Task: estimate the r2SCAN result for R-niobium(V) oxide (remark: doubtful: it includes the strain energy of another functional's geometry).
Answer: energy of formation -2.93 eV/atom
Measurements on Nb2O5 (phase not stated) find a formation enthalpy of -463.2 kcal/mol (298 K).

Task: estimate the PBE result for Ge3C (P-4m2).
Answer: density 5.424 g/cm³, mean distance to the nearest neighbour 2.192 Å, lattice constant a 3.645 Å, lattice constant c 5.298 Å and mean distance from the C site to its 4 nearest neighbours 2.123 Å

Task: estimate the r2SCAN result for ZnCd2SSe2 (I-4m2).
Answer: elastic constant C13 51.17 GPa, elastic constant C33 76.51 GPa, elastic constant C44 27.76 GPa, Poisson's ratio (Hill average) 0.349, longitudinal speed of sound in a polycrystal 4.043 km/s and transverse speed of sound in a polycrystal 1.949 km/s

Q: What does LDA give for GaAlP2 (gallium aluminum phosphide) (P-4m2) (uniaxially strained by +0.75% along [001])?
A: The energy relative to the unstrained cell is 0.314 meV/atom and the uniaxial stress, positive in tension is 0.693 GPa.